Calculated properties

Crystal, Space group, Case, Theory, Remark, Result
α-quartz SiO2, P3221, "pair made of Sn at the Si position and C at the Si position (Sn_{Si}–C_{Si}), charge 0, C1 symmetry, atom: the defect's C, with 4 O as neighbours", r2SCAN, the structure may be metastable in r2SCAN, on-site IFC along the stiffest principal axis (rest of the lattice fixed) 40.7 eV/Å²; middle eigenvalue of the on-site force-constant matrix with all other atoms held fixed 39.6 eV/Å²; minimum principal value of the onsite force-constant tensor Φii (all other atoms clamped) 36.9 eV/Å²
beta-Si3N4, P63/m, "C on N's site next to O on N's site, charge 0, Cs symmetry, atom: the defect's O, with 3 Si as neighbours", r2SCAN, -, on-site IFC along the stiffest principal axis (rest of the lattice fixed) 26.0 eV/Å²; middle eigenvalue of the on-site force-constant matrix with all other atoms held fixed 18.6 eV/Å²; minimum principal value of the onsite force-constant tensor Φii (all other atoms clamped) 9.67 eV/Å²
4H-SiC, P63mc, "pair made of interstitial H and Sc at the Si position (H_{i}–Sc_{Si}), 4H polytype, charge -2, Cs symmetry, atom: the defect's H, with 3 Si, 1 Sc and 3 C as neighbours", r2SCAN, -, "on-site IFC along the stiffest principal axis (rest of the lattice fixed) 10.4 eV/Å²; middle eigenvalue of the on-site force-constant matrix with all other atoms held fixed 6.22 eV/Å²; minimum principal value of the onsite force-constant tensor Φii (all other atoms clamped) 5.70 eV/Å²; ΔZPE (H − D, harmonic approximation) 76 meV"
monoclinic Ga2O3, -, "pair made of an O self-interstitial and Zr at the Ga position (O_{i}–Zr_{Ga}), charge +1, at a 6-fold site of Ga and a 3-fold site of O, C1 symmetry, atom: the defect's O, with 1 O, 1 Ga and 1 Zr as neighbours", r2SCAN, the structure may be metastable in r2SCAN, on-site IFC along the stiffest principal axis (rest of the lattice fixed) 18.9 eV/Å²; middle eigenvalue of the on-site force-constant matrix with all other atoms held fixed 12.4 eV/Å²; minimum principal value of the onsite force-constant tensor Φii (all other atoms clamped) 5.77 eV/Å²
diamond cubic Si, Fd-3m, "Al on Si's site next to interstitial Co, charge 0, C3v symmetry, atom: the defect's Al, with 4 Si and 1 Co as neighbours", r2SCAN, further local modes may be missing, on-site IFC along the stiffest principal axis (rest of the lattice fixed) 17.7 eV/Å²; middle eigenvalue of the on-site force-constant matrix with all other atoms held fixed 8.32 eV/Å²; minimum principal value of the onsite force-constant tensor Φii (all other atoms clamped) 8.32 eV/Å²
GaN, -, "pair made of a N self-interstitial and Ge at the Ga position (N_{i}–Ge_{Ga}), charge 0, Cs symmetry, atom: the defect's N, with 1 N and 2 Ga as neighbours", r2SCAN, -, on-site IFC along the stiffest principal axis (rest of the lattice fixed) 34.3 eV/Å²; middle eigenvalue of the on-site force-constant matrix with all other atoms held fixed 34.0 eV/Å²; minimum principal value of the onsite force-constant tensor Φii (all other atoms clamped) 6.22 eV/Å²
alpha-Al2O3, R-3c, "C on Al's site next to N on O's site, charge 0, C1 symmetry, atom: the defect's N, with 1 C and 3 Al as neighbours", r2SCAN, -, on-site IFC along the stiffest principal axis (rest of the lattice fixed) 59.4 eV/Å²; middle eigenvalue of the on-site force-constant matrix with all other atoms held fixed 25.3 eV/Å²; minimum principal value of the onsite force-constant tensor Φii (all other atoms clamped) 13.0 eV/Å²
baddeleyite-type HfO2, -, "pair made of Ta at the Hf position and C at the O position (Ta_{Hf}–C_{O}), charge +3, at a 3-fold site of O, C1 symmetry, atom: the defect's C, with 2 O, 1 Ta and 2 Hf as neighbours", r2SCAN, the structure may be metastable in r2SCAN, on-site IFC along the stiffest principal axis (rest of the lattice fixed) 34.4 eV/Å²; middle eigenvalue of the on-site force-constant matrix with all other atoms held fixed 19.9 eV/Å²; minimum principal value of the onsite force-constant tensor Φii (all other atoms clamped) 8.10 eV/Å²